{"formula": "surface-bound SiCl3OH on (10-11)-oriented hexagonal MoSi2 with silicon termination", "xc": "detailed balance with unit sticking on optB88-vdW//rev-vdW-DF2", "remark": "the same calculation in rev-vdW-DF2 missed its lab check on binding energies", "log10(k_d/s⁻¹) for desorption at 200 °C": 10.3, "log10(k_d/s⁻¹) for desorption at 300 °C": 11.4, "log10(k_d/s⁻¹) for desorption at 400 °C": 12.1}
{"formula": "N2 adsorbed on Ir(111)", "xc": "detailed balance with unit sticking on rev-vdW-DF2", "remark": "this method missed its lab check on binding energies", "log10(k_d/s⁻¹) for desorption at 200 °C": 9.5, "log10(k_d/s⁻¹) for desorption at 300 °C": 10.5, "log10(k_d/s⁻¹) for desorption at 400 °C": 11.2}
{"formula": "Rh(EtCp)(chd) adsorbed on Rh(211)", "case": "chd: 1,3-cyclohexadiene", "xc": "detailed balance with unit sticking on r2SCAN+rVV10//rev-vdW-DF2", "remark": "the same calculation in rev-vdW-DF2 missed its lab check on binding energies; the slab's lower magnetic state isn't used", "log10(k_d/s⁻¹) for desorption at 200 °C": -27.3, "log10(k_d/s⁻¹) for desorption at 300 °C": -19.2, "log10(k_d/s⁻¹) for desorption at 400 °C": -13.6}
{"formula": "Ni(iPr-dad)2 adsorbed on Ni-terminated δ-Ni2Si(100) (axes b < a < c)", "case": "iPr-dad: 1,4-diisopropyl-1,4-diazabutadiene", "xc": "detailed balance with unit sticking on rev-vdW-DF2", "remark": "this method missed its lab check on binding energies", "log10(k_d/s⁻¹) for desorption at 200 °C": -3.0, "log10(k_d/s⁻¹) for desorption at 300 °C": 1.0, "log10(k_d/s⁻¹) for desorption at 400 °C": 3.8}
{"formula": "C2H4 on the silicon-terminated (021) surface of C49-phase TiSi2 (lattice parameters a < c < b)", "xc": "detailed balance with unit sticking on r2SCAN+rVV10//rev-vdW-DF2", "remark": "the same calculation in rev-vdW-DF2 missed its lab check on binding energies", "log10(k_d/s⁻¹) for desorption at 200 °C": 2.4, "log10(k_d/s⁻¹) for desorption at 300 °C": 4.9, "log10(k_d/s⁻¹) for desorption at 400 °C": 6.6}
{"formula": "N2 on Al-terminated γ-TiAl(110)", "xc": "detailed balance with unit sticking on rev-vdW-DF2", "remark": "this method missed its lab check on binding energies", "log10(k_d/s⁻¹) for desorption at 200 °C": 3.8, "log10(k_d/s⁻¹) for desorption at 300 °C": 6.0, "log10(k_d/s⁻¹) for desorption at 400 °C": 7.6}
{"formula": "NHNH/Ru(10-15) adsorption system", "xc": "detailed balance with unit sticking on rev-vdW-DF2", "remark": "this method missed its lab check on binding energies", "log10(k_d/s⁻¹) for desorption at 200 °C": -15.4, "log10(k_d/s⁻¹) for desorption at 300 °C": -9.6, "log10(k_d/s⁻¹) for desorption at 400 °C": -5.6}
{"formula": "HI/RhAl(110) with mixed Al/Rh termination", "xc": "detailed balance with unit sticking on RPBE//rev-vdW-DF2", "remark": "the same calculation in rev-vdW-DF2 missed its lab check on binding energies; some starts fell apart, so it may be short-lived", "log10(k_d/s⁻¹) for desorption at 200 °C": 13.8, "log10(k_d/s⁻¹) for desorption at 300 °C": 13.9, "log10(k_d/s⁻¹) for desorption at 400 °C": 14.0}
{"formula": "SiHI3 adsorbed on Si-terminated tetragonal WSi2(112)", "xc": "detailed balance with unit sticking on rev-vdW-DF2", "remark": "this method missed its lab check on binding energies; a pose with a barely broken bond is lower; some starts fell apart, so it may be short-lived", "log10(k_d/s⁻¹) for desorption at 200 °C": 10.3, "log10(k_d/s⁻¹) for desorption at 300 °C": 11.4, "log10(k_d/s⁻¹) for desorption at 400 °C": 12.2}
{"formula": "C2H6 adsorbed on Si/Ti-terminated Ti5Si3(0001)", "xc": "detailed balance with unit sticking on rev-vdW-DF2", "remark": "this method missed its lab check on binding energies; the program warned about an electronic state", "log10(k_d/s⁻¹) for desorption at 200 °C": 11.4, "log10(k_d/s⁻¹) for desorption at 300 °C": 12.0, "log10(k_d/s⁻¹) for desorption at 400 °C": 12.3}
{"formula": "MoO2I adsorbed on Mo(321)", "xc": "detailed balance with unit sticking on optB88-vdW//rev-vdW-DF2", "remark": "the same calculation in rev-vdW-DF2 missed its lab check on binding energies; some starts fell apart, so it may be short-lived", "log10(k_d/s⁻¹) for desorption at 200 °C": -52.3, "log10(k_d/s⁻¹) for desorption at 300 °C": -39.9, "log10(k_d/s⁻¹) for desorption at 400 °C": -31.2}
{"formula": "H2O(ads) on IrSi(011) (b < a < c setting) with outermost Si layer", "xc": "detailed balance with unit sticking on r2SCAN+rVV10//rev-vdW-DF2", "remark": "the same calculation in rev-vdW-DF2 missed its lab check on binding energies", "log10(k_d/s⁻¹) for desorption at 200 °C": 6.5, "log10(k_d/s⁻¹) for desorption at 300 °C": 8.0, "log10(k_d/s⁻¹) for desorption at 400 °C": 9.0}
{"formula": "HBr* on the N-terminated ε-TaN(10-11) surface", "xc": "detailed balance with unit sticking on r2SCAN+rVV10//rev-vdW-DF2", "remark": "the same calculation in rev-vdW-DF2 missed its lab check on binding energies", "log10(k_d/s⁻¹) for desorption at 200 °C": 5.3, "log10(k_d/s⁻¹) for desorption at 300 °C": 6.9, "log10(k_d/s⁻¹) for desorption at 400 °C": 8.0}
{"formula": "AlClI2 on the Al-terminated (110) surface of Al3Ta", "xc": "detailed balance with unit sticking on optB88-vdW//rev-vdW-DF2", "remark": "the same calculation in rev-vdW-DF2 missed its lab check on binding energies", "log10(k_d/s⁻¹) for desorption at 200 °C": -8.6, "log10(k_d/s⁻¹) for desorption at 300 °C": -4.1, "log10(k_d/s⁻¹) for desorption at 400 °C": -0.9}
{"formula": "CH3CH(CH3)NCHCHNC(CH2)CH3/CoAl(110) with mixed Al/Co termination", "xc": "detailed balance with unit sticking on rev-vdW-DF2", "remark": "this method missed its lab check on binding energies", "log10(k_d/s⁻¹) for desorption at 200 °C": -20.9, "log10(k_d/s⁻¹) for desorption at 300 °C": -13.5, "log10(k_d/s⁻¹) for desorption at 400 °C": -8.4}
{"formula": "Hdmap adsorbed on Ni(111)", "case": "Hdmap: 1-dimethylamino-2-propanol", "xc": "detailed balance with unit sticking on r2SCAN+rVV10//rev-vdW-DF2", "remark": "the same calculation in rev-vdW-DF2 missed its lab check on binding energies", "log10(k_d/s⁻¹) for desorption at 200 °C": 4.1, "log10(k_d/s⁻¹) for desorption at 300 °C": 6.5, "log10(k_d/s⁻¹) for desorption at 400 °C": 8.1}
{"formula": "Cu(P(CH3)3)(acac) adsorbed on Cu(111)", "case": "acac: acetylacetonate", "xc": "detailed balance with unit sticking on rev-vdW-DF2", "remark": "this method missed its lab check on binding energies", "log10(k_d/s⁻¹) for desorption at 200 °C": -0.5, "log10(k_d/s⁻¹) for desorption at 300 °C": 2.7, "log10(k_d/s⁻¹) for desorption at 400 °C": 5.0}
{"formula": "Al(C2H5)2(hfac) adsorbed on Al-terminated θ-CuAl2(001)", "case": "hfac: hexafluoroacetylacetonate", "xc": "detailed balance with unit sticking on optB88-vdW//rev-vdW-DF2", "remark": "the same calculation in rev-vdW-DF2 missed its lab check on binding energies", "log10(k_d/s⁻¹) for desorption at 200 °C": -9.6, "log10(k_d/s⁻¹) for desorption at 300 °C": -4.4, "log10(k_d/s⁻¹) for desorption at 400 °C": -0.8}
{"formula": "SiCl3I on the Si-terminated (10-12) surface of NbSi2", "xc": "detailed balance with unit sticking on optB88-vdW//rev-vdW-DF2", "remark": "the same calculation in rev-vdW-DF2 missed its lab check on binding energies", "log10(k_d/s⁻¹) for desorption at 200 °C": 10.6, "log10(k_d/s⁻¹) for desorption at 300 °C": 11.5, "log10(k_d/s⁻¹) for desorption at 400 °C": 12.2}
{"formula": "Ti(N(CH3)2)4 adsorbed on Si-terminated TiSi(210) (axes b < c < a)", "xc": "detailed balance with unit sticking on rev-vdW-DF2", "remark": "this method missed its lab check on binding energies; some starts fell apart, so it may be short-lived", "log10(k_d/s⁻¹) for desorption at 200 °C": 3.0, "log10(k_d/s⁻¹) for desorption at 300 °C": 6.3, "log10(k_d/s⁻¹) for desorption at 400 °C": 8.5}
{"formula": "Mo/N-terminated β-Mo2N(001) with adsorbed NO", "xc": "detailed balance with unit sticking on RPBE//rev-vdW-DF2", "remark": "the same calculation in rev-vdW-DF2 missed its lab check on binding energies", "log10(k_d/s⁻¹) for desorption at 200 °C": -12.2, "log10(k_d/s⁻¹) for desorption at 300 °C": -7.1, "log10(k_d/s⁻¹) for desorption at 400 °C": -3.5}
{"formula": "AlH2(acac) adsorbed on Al/Ni-terminated NiAl(110)", "case": "acac: acetylacetonate", "xc": "detailed balance with unit sticking on RPBE//rev-vdW-DF2", "remark": "the same calculation in rev-vdW-DF2 missed its lab check on binding energies", "log10(k_d/s⁻¹) for desorption at 200 °C": 7.4, "log10(k_d/s⁻¹) for desorption at 300 °C": 9.2, "log10(k_d/s⁻¹) for desorption at 400 °C": 10.4}
{"formula": "SiH2I2/NiSi(111) with mixed Ni/Si termination", "xc": "detailed balance with unit sticking on r2SCAN+rVV10//rev-vdW-DF2", "remark": "the same calculation in rev-vdW-DF2 missed its lab check on binding energies; some starts fell apart, so it may be short-lived", "log10(k_d/s⁻¹) for desorption at 200 °C": 9.6, "log10(k_d/s⁻¹) for desorption at 300 °C": 10.7, "log10(k_d/s⁻¹) for desorption at 400 °C": 11.5}
{"formula": "MoH2Cp2 adsorbed on Si-terminated Mo5Si3(110)", "xc": "detailed balance with unit sticking on optB88-vdW//rev-vdW-DF2", "remark": "the same calculation in rev-vdW-DF2 missed its lab check on binding energies", "log10(k_d/s⁻¹) for desorption at 200 °C": 1.0, "log10(k_d/s⁻¹) for desorption at 300 °C": 3.9, "log10(k_d/s⁻¹) for desorption at 400 °C": 5.9}